Relaxed structures from a DFT study of these cases:
- a regular C-C bond with added NH near the interface of SiO2 on the polar faces of 4H-SiC (model 4)
- a regular C-C bond near the interface of SiO2 on the polar faces of 4H-SiC (model 4)

They can include metastable forms and reference structures, such as a clean host or a free molecule. Learned potentials proposed many of the starting structures, and made any amorphous part.

A periodic cell (C92H9NO62Si118, charge +2), relaxed in r2SCAN:
282
Lattice="11.0972 0 0 -0.4268 11.089 0 -0.2095 -0.4619 25.8273" pbc="T T T"
C 8.877 4.124 0.645
C 10.207 9.217 0.555
C 1.638 0.396 0.709
C 9.731 1.127 0.718
C 6.707 1.922 0.69
C 0.754 3.332 0.712
C 7.171 9.965 0.679
C 4.176 10.67 0.742
C 3.761 2.579 0.828
C 5.915 4.717 0.805
C 2.94 5.538 0.778
C -0.051 6.282 0.761
C 8.039 7.036 0.789
C 5.064 7.74 0.826
C 2.178 8.565 0.76
Si 6.308 0.159 1.255
Si 0.343 1.612 1.341
Si 8.444 2.377 1.297
Si 10.585 4.572 1.339
Si 1.67 6.793 1.301
Si 9.762 7.527 1.307
Si 0.794 9.754 1.308
Si 8.914 10.465 1.255
Si 3.34 0.847 1.373
Si 2.468 3.821 1.352
Si 7.621 5.31 1.37
Si 4.636 6.012 1.361
Si 6.763 8.243 1.381
Si 5.436 3.06 1.514
Si 3.835 8.979 1.514
C 6.345 0.133 3.198
C 0.357 1.602 3.235
C 8.465 2.353 3.215
C 10.596 4.562 3.237
C 1.656 6.795 3.219
C 9.758 7.529 3.219
C 0.789 9.73 3.215
C 8.906 10.466 3.183
C 3.349 0.851 3.267
C 2.484 3.817 3.256
C 7.617 5.299 3.263
C 4.65 6.022 3.264
C 6.77 8.261 3.266
C 5.471 3.064 3.351
C 3.804 8.991 3.35
Si 9.745 1.106 3.839
Si -0.059 6.295 3.844
Si 10.178 9.242 3.848
Si 7.198 9.989 3.847
Si 1.637 0.366 3.864
Si 6.775 1.837 3.885
Si 3.754 2.577 3.909
Si 0.777 3.328 3.866
Si 8.898 4.065 3.87
Si 5.92 4.801 3.909
Si 2.927 5.546 3.861
Si 8.056 7.028 3.872
Si 5.082 7.746 3.913
Si 2.07 8.502 3.881
Si 4.224 10.732 3.894
C 9.744 1.107 5.745
C -0.067 6.29 5.742
C 10.177 9.249 5.746
C 1.639 0.371 5.758
C 6.771 1.841 5.781
C 3.767 2.583 5.788
C 0.777 3.326 5.756
C 8.895 4.062 5.763
C 5.917 4.804 5.788
C 2.922 5.549 5.753
C 8.048 7.025 5.765
C 5.069 7.759 5.789
C 2.064 8.509 5.766
C 7.195 9.989 5.752
C 4.217 10.731 5.783
Si 8.049 0.613 6.403
Si 5.061 1.359 6.416
Si 2.058 2.1 6.392
Si 10.171 2.827 6.389
Si 7.197 3.568 6.408
Si 4.202 4.313 6.389
Si 1.21 5.054 6.369
Si 9.326 5.788 6.382
Si 6.342 6.526 6.41
Si 3.351 7.274 6.386
Si 0.356 8.014 6.383
Si 8.472 8.753 6.384
Si 5.495 9.492 6.404
Si 2.501 10.235 6.391
Si 10.601 10.972 6.382
C -0.064 -0.109 8.287
C 8.045 0.613 8.309
C 5.059 1.357 8.326
C 2.06 2.111 8.287
C 10.165 2.826 8.298
C 7.194 3.567 8.312
C 4.203 4.311 8.277
C 1.209 5.054 8.259
C 9.319 5.785 8.28
C 6.327 6.524 8.303
C 3.35 7.279 8.278
C 0.356 8.017 8.283
C 8.469 8.751 8.286
C 5.493 9.492 8.311
C 2.503 10.24 8.29
Si 1.65 0.39 8.899
Si 9.745 1.101 8.936
Si 6.771 1.845 8.942
Si 3.765 2.599 8.904
Si 0.77 3.342 8.897
Si 8.901 4.066 8.929
Si 5.903 4.793 8.914
Si 2.92 5.546 8.865
Si -0.07 6.279 8.881
Si 8.034 7.018 8.894
Si 5.052 7.767 8.918
Si 2.071 8.511 8.891
Si 10.175 9.258 8.898
Si 7.202 9.981 8.935
Si 4.208 10.714 8.938
C 2.922 5.548 10.733
C 1.666 0.407 10.789
C 3.763 2.6 10.811
C 0.748 3.35 10.793
C 8.898 4.069 10.843
C 5.891 4.777 10.817
C -0.068 6.281 10.762
C 8.027 7.012 10.771
C 5.05 7.763 10.822
C 2.071 8.514 10.778
C 10.185 9.265 10.786
C 7.208 9.976 10.846
C 9.743 1.095 10.853
C 6.772 1.839 10.851
C 4.214 10.707 10.856
Si 1.643 6.776 11.348
Si 9.748 7.523 11.336
Si 3.379 0.885 11.436
Si 0.36 1.621 11.414
Si 5.461 3.047 11.449
Si 2.453 3.85 11.387
Si 7.592 5.29 11.424
Si 4.607 6.027 11.397
Si 6.77 8.25 11.436
Si 0.806 9.772 11.376
Si 6.36 0.11 11.485
Si 8.483 2.348 11.489
Si 10.594 4.6 11.485
Si 3.754 8.971 11.478
Si 8.911 10.448 11.516
C 2.281 3.995 13.225
C 1.658 6.758 13.195
C 9.737 7.529 13.158
C 0.856 9.841 13.232
C 0.369 1.632 13.282
C 7.536 5.266 13.315
C 4.586 6.004 13.276
C 6.78 8.23 13.332
C 6.379 0.091 13.397
C 3.488 0.971 13.376
C 8.502 2.349 13.42
C 5.374 2.936 13.389
C 10.575 4.651 13.499
C 3.743 8.932 13.461
C 8.928 10.412 13.553
Si 8.096 7.006 13.842
Si 1.688 0.451 13.901
Si 5.801 4.76 13.93
Si 2.895 5.567 13.915
Si 5.103 7.677 13.944
Si 9.805 1.091 14.014
Si 6.836 1.797 14.04
C 4.18 2.191 13.974
Si 0.748 3.332 13.995
Si 8.829 4.112 14.044
Si -0.021 6.504 13.958
Si 1.897 8.462 13.962
Si 10.35 9.116 13.958
Si 4.253 10.647 13.994
Si 7.163 9.907 14.088
N 3.939 2.41 15.248
C 0.373 8.028 15.176
O 8.436 6.957 15.449
O 2.812 5.491 15.534
O 1.565 0.557 15.551
O 10.069 1.175 15.647
O 0.809 3.073 15.632
O 5.602 4.861 15.558
O 5.376 7.467 15.556
O 4.264 10.601 15.63
O 6.958 1.911 15.662
O 8.576 4.33 15.666
O 6.782 9.834 15.71
H 3.277 1.83 15.751
H 4.464 3.101 15.774
Si 0.447 1.578 16.219
H 0.366 8.082 16.258
Si 8.451 5.729 16.518
Si 5.591 6.19 16.547
Si 5.47 10.17 16.652
Si 2.885 5.511 17.155
Si 6.755 1.828 17.273
O 7.03 5.993 17.307
O 9.781 5.721 17.411
O 4.292 6.28 17.511
O 6.253 0.342 17.58
O 5.544 2.852 17.597
O 1.427 6.083 17.561
O 0.565 1.487 17.794
O 3.23 4.083 17.846
O 4.886 9.158 17.785
O 8.045 2.012 18.232
Si -0.043 6.205 18.27
O -0.369 7.766 18.571
Si 4.478 3.426 18.679
O 10.495 10.388 19.136
Si 0.238 0.876 19.262
Si 4.578 9.598 19.339
O 3.935 -0.278 19.447
O 3.741 2.271 19.476
O 0.021 5.237 19.58
Si -0.025 8.954 19.622
O 5.389 4.321 19.685
O 1.578 9.002 19.75
O 10.126 1.785 19.85
Si 8.507 1.975 19.812
O 5.956 9.994 20.019
O 1.593 0.926 20.14
Si 3.212 0.951 20.203
O 2.228 6.463 20.236
O 4.018 8.35 20.207
O 7.918 3.388 20.388
Si 2.512 8.016 20.633
O 7.946 0.767 20.742
Si 1.067 5.451 20.783
Si 6.438 3.893 20.87
O 8.26 9.286 20.941
O 10.576 8.483 21.09
Si 7.066 10.347 21.098
O 1.805 4.151 21.413
O 5.801 2.591 21.581
O 8.562 6.752 21.719
O 3.662 1.065 21.761
Si 9.15 8.258 21.8
O 6.533 5.14 21.886
O 0.382 6.173 22.057
O 2.128 8.214 22.21
Si 4.576 2.156 22.521
O 6.551 10.078 22.613
Si 7.483 6.112 22.753
O 3.792 3.507 22.948
Si 2.451 4.371 22.906
Si 1.385 7.023 23.043
O 2.616 5.954 23.304
O 6.63 7.381 23.383
O 9.183 8.557 23.408
Si 6.243 8.947 23.736
O 5.207 1.539 23.888
O 8.233 5.185 23.895
O 7.652 2.556 24.049
O 4.636 9.035 23.954
O 2.964 -0.337 24.143
O 0.984 1.437 24.108
O 10.121 3.27 24.093
O 1.484 3.929 24.099
O -0.025 10.062 24.075
O 0.331 7.469 24.192
Si 10.371 8.681 24.513
Si 8.651 3.741 24.574
Si 1.465 0.01 24.674
Si 0.47 2.853 24.688
Si 6.271 2.28 24.859
Si 3.462 9.634 24.872
O 7.034 9.471 25.059
O 5.738 3.842 25.22
O 2.448 8.336 25.206
H 9.527 0.676 25.445
H 2.767 5.086 25.514
H -0.265 5.803 25.493
H 7.792 6.573 25.525
H 3.618 2.129 25.562
H 4.794 7.285 25.56

A periodic cell (C92H9NO62Si118, charge +2), relaxed in r2SCAN:
282
Lattice="11.0972 0 0 -0.4268 11.089 0 -0.2095 -0.4619 25.8273" pbc="T T T"
C 8.881 4.126 0.642
C 10.21 9.216 0.551
C 1.64 0.397 0.708
C 9.733 1.128 0.715
C 6.71 1.923 0.69
C 0.758 3.334 0.709
C 7.171 9.968 0.674
C 4.176 10.671 0.74
C 3.765 2.579 0.828
C 5.917 4.721 0.809
C 2.942 5.539 0.777
C -0.048 6.283 0.76
C 8.041 7.036 0.787
C 5.066 7.741 0.824
C 2.178 8.566 0.762
Si 6.311 0.157 1.247
Si 8.915 10.462 1.245
Si 0.347 1.612 1.336
Si 8.448 2.377 1.291
Si 2.474 3.822 1.348
Si 10.589 4.573 1.334
Si 1.675 6.793 1.298
Si 9.764 7.524 1.302
Si 0.799 9.752 1.303
Si 3.344 0.846 1.368
Si 7.623 5.309 1.366
Si 4.64 6.011 1.356
Si 6.766 8.244 1.373
Si 5.441 3.062 1.511
Si 3.837 8.977 1.508
C 6.345 0.135 3.195
C 0.358 1.604 3.233
C 8.466 2.356 3.211
C 10.598 4.563 3.235
C 1.657 6.796 3.22
C 9.759 7.529 3.216
C 0.79 9.73 3.214
C 8.906 10.466 3.178
C 3.35 0.853 3.265
C 2.485 3.819 3.255
C 7.619 5.3 3.262
C 4.651 6.024 3.265
C 6.77 8.263 3.264
C 3.805 8.992 3.348
C 5.472 3.067 3.35
Si 9.743 1.109 3.827
Si -0.058 6.297 3.837
Si 10.178 9.244 3.837
Si 7.196 9.992 3.836
Si 1.637 0.368 3.855
Si 6.774 1.84 3.875
Si 3.754 2.58 3.901
Si 0.778 3.33 3.858
Si 8.898 4.069 3.863
Si 5.92 4.805 3.903
Si 2.927 5.548 3.856
Si 8.056 7.031 3.863
Si 5.08 7.749 3.907
Si 2.071 8.504 3.874
Si 4.224 10.733 3.885
C 9.742 1.109 5.738
C -0.064 6.29 5.742
C 10.175 9.248 5.74
C 7.191 9.992 5.749
C 1.639 0.371 5.756
C 6.771 1.846 5.776
C 3.77 2.585 5.788
C 0.779 3.327 5.755
C 8.897 4.064 5.761
C 5.918 4.807 5.789
C 2.924 5.548 5.755
C 8.047 7.026 5.764
C 5.067 7.761 5.793
C 2.066 8.507 5.767
C 4.216 10.732 5.779
Si 8.045 0.617 6.392
Si 5.064 1.359 6.403
Si 2.059 2.101 6.382
Si 10.171 2.83 6.377
Si 7.197 3.571 6.4
Si 4.204 4.316 6.384
Si 1.213 5.055 6.364
Si 9.328 5.791 6.374
Si 6.341 6.53 6.404
Si 3.35 7.271 6.385
Si 0.356 8.015 6.374
Si 8.468 8.758 6.371
Si 5.491 9.495 6.397
Si 2.501 10.234 6.38
Si 10.596 10.972 6.364
C 11.022 -0.11 8.268
C 8.037 0.621 8.306
C 5.065 1.356 8.318
C 2.065 2.11 8.286
C 10.169 2.827 8.292
C 7.197 3.574 8.313
C 4.209 4.311 8.283
C 1.213 5.052 8.264
C 9.322 5.791 8.279
C 6.327 6.529 8.305
C 3.348 7.268 8.29
C 0.355 8.018 8.281
C 8.461 8.759 8.276
C 5.485 9.496 8.316
C 2.5 10.235 8.287
Si 1.635 0.382 8.864
Si 9.739 1.102 8.915
Si 6.769 1.857 8.939
Si 3.782 2.592 8.884
Si 0.773 3.339 8.886
Si 8.909 4.071 8.916
Si 5.91 4.799 8.912
Si 2.922 5.532 8.876
Si -0.064 6.281 8.877
Si 8.036 7.029 8.881
Si 5.049 7.769 8.918
Si 2.071 8.504 8.888
Si 10.166 9.259 8.878
Si 7.195 9.989 8.927
Si 4.2 10.72 8.928
C 1.629 0.391 10.749
C 9.728 1.096 10.832
C 3.779 2.585 10.797
C 0.761 3.34 10.798
C 8.916 4.078 10.836
C 5.905 4.791 10.828
C 2.926 5.513 10.775
C -0.055 6.282 10.766
C 8.032 7.032 10.759
C 5.043 7.774 10.828
C 2.074 8.5 10.783
C 10.17 9.266 10.768
C 7.191 9.994 10.843
C 6.768 1.865 10.869
C 4.193 10.722 10.877
Si 9.756 7.526 11.324
Si 0.791 9.749 11.344
Si 3.311 0.88 11.368
Si 0.336 1.606 11.384
Si 2.472 3.782 11.354
Si 7.624 5.314 11.403
Si 4.622 6.037 11.404
Si 1.657 6.758 11.367
Si 6.767 8.264 11.429
Si 6.348 0.137 11.485
Si 8.493 2.361 11.478
Si 5.467 3.074 11.469
Si 10.614 4.599 11.476
Si 3.749 8.985 11.489
Si 8.899 10.452 11.502
C 9.778 7.53 13.146
C 1.718 6.695 13.225
C 0.837 9.784 13.194
C 3.3 1.047 13.35
C 0.333 1.604 13.25
C 2.553 3.618 13.306
C 7.651 5.341 13.287
C 4.62 6.034 13.284
C 6.782 8.258 13.328
C 6.355 0.161 13.391
C 8.556 2.381 13.407
C 5.621 3.116 13.513
C 10.655 4.633 13.504
C 3.735 9.008 13.486
C 8.913 10.419 13.548
C 3.342 2.456 13.708
Si 8.139 7.065 13.831
Si 1.562 0.373 13.861
Si 5.968 4.925 13.913
Si 2.951 5.47 13.894
Si 9.793 1.094 14.006
Si 6.928 1.842 14.038
Si 0.752 3.269 13.971
Si 8.892 4.148 14.038
Si 0.013 6.499 13.958
Si 5.093 7.737 13.952
Si 1.905 8.436 13.96
Si 10.343 9.108 13.956
Si 4.208 10.773 13.999
Si 7.133 9.943 14.074
N 4.465 2.785 14.542
H 4.726 2.016 15.174
H 4.32 3.595 15.167
C 0.382 8.033 15.174
O 8.445 7.009 15.444
O 1.481 0.437 15.504
O 5.711 4.973 15.537
O 2.877 5.318 15.517
O 10.054 1.2 15.637
O 0.866 3.006 15.6
O 8.59 4.38 15.65
O 5.358 7.54 15.565
O 4.262 10.805 15.641
O 7.011 1.887 15.666
O 6.733 9.87 15.688
Si 0.458 1.526 16.204
H 0.377 8.085 16.256
Si 8.468 5.78 16.514
Si 5.622 6.27 16.554
Si 5.448 10.242 16.647
Si 2.906 5.483 17.144
Si 6.781 1.849 17.278
O 7.059 6.079 17.323
O 9.805 5.744 17.392
O 5.512 2.835 17.499
O 1.445 6.08 17.493
O 4.295 6.29 17.479
O 6.309 0.358 17.612
O 4.834 9.209 17.742
O 0.578 1.456 17.777
O 3.236 4.088 17.884
O 8.047 2.084 18.245
Si -0.008 6.208 18.247
O -0.325 7.766 18.557
Si 4.507 3.404 18.65
O 10.513 10.379 19.138
Si 0.256 0.866 19.256
Si 4.587 9.595 19.327
O 3.96 -0.28 19.48
O 3.788 2.254 19.466
O 0.065 5.225 19.544
O 5.466 4.281 19.627
Si -0.002 8.948 19.623
O 1.6 9.008 19.749
O 10.14 1.774 19.838
Si 8.525 1.982 19.823
O 5.996 9.94 19.973
O 1.613 0.936 20.126
Si 3.23 0.957 20.211
O 2.246 6.462 20.207
O 4.037 8.333 20.178
O 7.963 3.387 20.436
Si 2.532 8.01 20.622
O 7.936 0.757 20.707
Si 1.094 5.444 20.765
Si 6.466 3.887 20.869
O 8.294 9.298 20.937
O -0.505 8.465 21.081
Si 7.075 10.331 21.075
O 1.832 4.148 21.4
O 5.81 2.595 21.574
O 8.564 6.755 21.71
O 3.661 1.085 21.77
Si 9.165 8.255 21.797
O 6.53 5.15 21.865
O 0.401 6.167 22.033
O 2.148 8.203 22.196
Si 4.59 2.166 22.526
O 6.543 10.066 22.583
Si 7.482 6.115 22.744
O 3.814 3.522 22.948
Si 2.463 4.37 22.903
Si 1.394 7.018 23.033
O 2.623 5.952 23.299
O 6.628 7.383 23.37
O 9.192 8.553 23.402
Si 6.24 8.95 23.728
O 5.22 1.541 23.886
O 8.23 5.185 23.883
O 4.634 9.041 23.945
O 7.659 2.556 24.046
O 2.967 -0.332 24.142
O 0.974 1.432 24.105
O 10.127 3.282 24.088
O 1.494 3.918 24.087
O -0.015 10.055 24.069
O 0.335 7.462 24.174
Si 10.378 8.677 24.511
Si 8.654 3.744 24.572
Si 1.467 0.009 24.675
Si 0.472 2.853 24.686
Si 6.28 2.283 24.862
Si 3.462 9.635 24.872
O 7.035 9.474 25.045
O 5.742 3.841 25.219
O 2.45 8.337 25.201
H 9.53 0.679 25.442
H 2.769 5.087 25.514
H -0.261 5.804 25.492
H 7.792 6.574 25.523
H 3.622 2.13 25.561
H 4.795 7.286 25.558

A periodic cell (C92H9NO62Si118, charge +2), relaxed in r2SCAN:
282
Lattice="11.0972 0 0 -0.4268 11.089 0 -0.2095 -0.4619 25.8273" pbc="T T T"
C 8.883 4.125 0.637
C 10.21 9.218 0.555
C 1.642 0.396 0.707
C 9.736 1.126 0.715
C 6.71 1.92 0.682
C 0.758 3.332 0.709
C 7.173 9.966 0.675
C 4.177 10.669 0.738
C 3.767 2.578 0.827
C 5.92 4.718 0.807
C 2.945 5.537 0.778
C -0.045 6.282 0.761
C 8.045 7.034 0.786
C 5.069 7.739 0.822
C 2.179 8.564 0.762
Si 6.313 0.155 1.244
Si 8.917 10.462 1.247
Si 0.349 1.611 1.337
Si 8.45 2.376 1.286
Si 2.476 3.82 1.347
Si 10.591 4.572 1.333
Si 1.679 6.792 1.298
Si 9.768 7.523 1.302
Si 0.802 9.751 1.303
Si 3.346 0.844 1.367
Si 7.627 5.306 1.364
Si 4.644 6.009 1.355
Si 6.769 8.241 1.371
Si 5.444 3.058 1.508
Si 3.841 8.974 1.506
C 6.352 0.13 3.193
C 0.365 1.602 3.233
C 8.472 2.352 3.209
C 10.604 4.56 3.235
C 1.664 6.793 3.22
C 9.766 7.527 3.217
C 0.797 9.729 3.215
C 8.913 10.465 3.18
C 3.356 0.85 3.265
C 5.478 3.062 3.348
C 2.491 3.816 3.255
C 7.626 5.296 3.262
C 4.657 6.019 3.264
C 6.777 8.258 3.263
C 3.812 8.989 3.346
Si 9.753 1.107 3.829
Si -0.051 6.294 3.838
Si 10.186 9.243 3.838
Si 7.205 9.988 3.834
Si 1.644 0.366 3.856
Si 6.782 1.835 3.873
Si 3.76 2.576 3.901
Si 0.784 3.328 3.86
Si 8.906 4.064 3.862
Si 5.926 4.8 3.901
Si 2.933 5.545 3.856
Si 8.063 7.027 3.862
Si 5.087 7.744 3.904
Si 2.078 8.501 3.873
Si 4.232 10.729 3.883
C 9.758 1.106 5.743
C -0.055 6.286 5.743
C 10.188 9.246 5.743
C 7.206 9.985 5.745
C 1.65 0.37 5.757
C 6.784 1.838 5.775
C 3.778 2.581 5.788
C 0.79 3.324 5.758
C 8.909 4.057 5.763
C 5.927 4.8 5.787
C 2.932 5.545 5.756
C 8.058 7.021 5.762
C 5.077 7.754 5.788
C 2.076 8.505 5.767
C 4.228 10.726 5.777
Si 8.062 0.609 6.387
Si 5.074 1.355 6.401
Si 2.068 2.099 6.387
Si 10.186 2.827 6.387
Si 7.209 3.565 6.395
Si 4.211 4.311 6.383
Si 1.222 5.051 6.368
Si 9.337 5.785 6.373
Si 6.352 6.523 6.399
Si 3.36 7.267 6.385
Si 0.367 8.012 6.374
Si 8.483 8.75 6.371
Si 5.506 9.487 6.389
Si 2.512 10.232 6.379
Si 10.613 10.969 6.372
C -0.048 -0.113 8.284
C 8.066 0.606 8.298
C 5.076 1.351 8.316
C 2.074 2.11 8.294
C 10.19 2.826 8.31
C 7.21 3.563 8.308
C 4.214 4.307 8.283
C 1.222 5.051 8.269
C 9.331 5.782 8.277
C 6.34 6.519 8.3
C 3.359 7.265 8.29
C 0.369 8.013 8.28
C 8.484 8.746 8.279
C 5.509 9.483 8.301
C 2.517 10.235 8.285
Si 1.665 0.385 8.885
Si 9.764 1.098 8.926
Si 6.793 1.836 8.913
Si 3.785 2.591 8.888
Si 0.796 3.345 8.916
Si 8.918 4.065 8.921
Si 5.918 4.789 8.898
Si 2.928 5.531 8.883
Si -0.059 6.279 8.875
Si 8.048 7.015 8.884
Si 5.064 7.759 8.909
Si 2.083 8.507 8.883
Si 10.189 9.254 8.887
Si 7.219 9.973 8.917
Si 4.227 10.704 8.911
C 1.68 0.406 10.789
C 9.764 1.094 10.847
C 6.805 1.824 10.826
C 3.796 2.582 10.808
C 0.796 3.359 10.847
C 8.915 4.068 10.841
C 5.905 4.775 10.816
C 2.925 5.518 10.78
C -0.061 6.284 10.762
C 8.038 7.01 10.765
C 5.061 7.755 10.817
C 2.083 8.512 10.774
C 10.198 9.264 10.78
C 7.226 9.968 10.831
C 4.239 10.689 10.835
Si 1.647 6.778 11.344
Si 9.755 7.526 11.332
Si 3.41 0.854 11.373
Si 0.373 1.624 11.417
Si 5.51 3.026 11.38
Si 2.515 3.805 11.449
Si 7.608 5.291 11.417
Si 4.616 6.026 11.396
Si 6.781 8.245 11.424
Si 0.816 9.768 11.372
Si 6.383 0.097 11.457
Si 8.506 2.345 11.475
Si 10.604 4.609 11.485
Si 3.767 8.962 11.468
Si 8.925 10.447 11.502
C 1.63 6.809 13.188
C 9.727 7.55 13.155
C 0.854 9.87 13.23
C 0.362 1.658 13.283
C 7.524 5.275 13.31
C 4.567 6.018 13.273
C 6.778 8.233 13.322
C 6.395 0.085 13.368
C 3.518 0.989 13.359
C 8.504 2.357 13.409
C 5.386 2.915 13.366
C 2.392 3.908 13.462
C 10.548 4.681 13.5
C 3.742 8.95 13.46
C 8.928 10.42 13.542
C 4.136 2.26 13.722
Si 8.091 7.018 13.839
Si 1.677 0.475 13.89
Si 5.797 4.785 13.912
Si 2.848 5.678 13.904
Si 5.104 7.691 13.94
Si 9.799 1.093 14.006
Si 6.851 1.77 14.018
Si 0.653 3.376 13.993
Si 8.81 4.13 14.032
Si -0.043 6.54 13.96
Si 1.879 8.494 13.964
Si 10.34 9.14 13.952
Si 4.285 10.659 13.979
Si 7.168 9.904 14.073
N 3.279 3.112 14.496
H 2.667 2.597 15.146
H 3.82 3.752 15.099
C 0.361 8.062 15.18
O 8.433 6.955 15.445
O 1.584 0.608 15.536
O 5.552 4.853 15.541
O 2.803 5.597 15.534
O 5.379 7.463 15.547
O 10.062 1.158 15.641
O 6.947 1.899 15.633
O 0.759 3.086 15.633
O 4.283 10.662 15.612
O 8.561 4.326 15.656
O 6.771 9.828 15.69
Si 0.431 1.574 16.223
H 0.334 8.12 16.262
Si 8.444 5.723 16.511
Si 5.576 6.185 16.539
Si 5.469 10.184 16.641
Si 6.73 1.835 17.248
Si 2.869 5.566 17.166
O 7.015 5.974 17.287
O 9.772 5.714 17.404
O 5.471 2.805 17.522
O 4.29 6.305 17.52
O 6.298 0.331 17.577
O 1.406 6.118 17.564
O 0.552 1.482 17.793
O 3.207 4.105 17.782
O 4.85 9.179 17.759
O 8.012 2.067 18.206
Si -0.066 6.214 18.279
Si 4.444 3.412 18.619
O -0.411 7.769 18.577
O 10.472 10.389 19.127
Si 0.216 0.874 19.263
Si 4.562 9.606 19.326
O 3.675 2.292 19.437
O 3.936 -0.257 19.453
O 5.385 4.296 19.612
O 0.01 5.235 19.577
Si -0.047 8.959 19.622
O 1.559 9 19.725
O 10.096 1.786 19.828
Si 8.478 1.989 19.788
O 5.956 9.959 19.996
O 1.57 0.918 20.14
Si 3.19 0.97 20.194
O 2.214 6.464 20.223
O 3.996 8.351 20.178
O 7.907 3.403 20.374
Si 2.493 8.019 20.618
O 7.903 0.773 20.697
Si 6.418 3.906 20.83
Si 1.056 5.452 20.783
O 8.268 9.31 20.94
O 10.572 8.493 21.094
Si 7.052 10.348 21.081
O 1.796 4.155 21.412
O 5.782 2.609 21.547
O 3.643 1.101 21.748
O 8.552 6.766 21.704
O 6.511 5.165 21.833
Si 9.143 8.27 21.803
O 0.372 6.182 22.051
O 2.116 8.22 22.192
Si 4.573 2.179 22.51
O 6.537 10.083 22.596
Si 7.465 6.116 22.727
O 3.801 3.535 22.937
Si 2.448 4.381 22.905
Si 1.377 7.033 23.038
O 2.607 5.965 23.295
O 6.617 7.386 23.361
O 9.177 8.561 23.409
Si 6.235 8.953 23.728
O 5.211 1.554 23.868
O 8.21 5.178 23.864
O 4.629 9.041 23.943
O 7.658 2.552 24.041
O 2.963 -0.332 24.139
O 0.975 1.437 24.105
O 10.126 3.289 24.085
O 1.494 3.925 24.099
O -0.027 10.064 24.071
O 0.325 7.474 24.186
Si 10.366 8.687 24.515
Si 8.648 3.745 24.563
Si 1.463 0.012 24.674
Si 0.47 2.856 24.688
Si 6.275 2.282 24.852
Si 3.459 9.636 24.87
O 7.034 9.467 25.047
O 5.742 3.84 25.216
O 2.45 8.336 25.2
H 9.536 0.675 25.442
H 2.772 5.085 25.514
H -0.258 5.804 25.493
H 7.798 6.57 25.521
H 3.623 2.127 25.56
H 4.799 7.283 25.556
